Simulation summary

We ran r2SCAN on Cs$_{2}$Cd$_{2}$SSe$_{2}$ (space group C2/m) and found that its average of the 2 shortest interatomic distances from the Cs site is 3.404 Å.